Computed values

formula & system & functional & remark & activation barrier (from the adsorbed state) [eV] & transition-state energy (relative to the separated reactants) [eV] & reverse barrier (from the adsorbed products) [eV] \\
\hline
α-cristobalite SiO2(101) with 4.9 single silanols per nm² & etch step (*O)Si(CH3)3 + HF(g) + H2O(g) → *OH + H2O(g) + SiF(CH3)3(g) (HF breaking the last Si-O back bond, with H2O as the proton's relay), 1.63 nm² cell & RPBE//r2SCAN+rVV10 & r2SCAN+rVV10 missed its lab check on barriers & 1.71 & 1.12 & 1.96 \\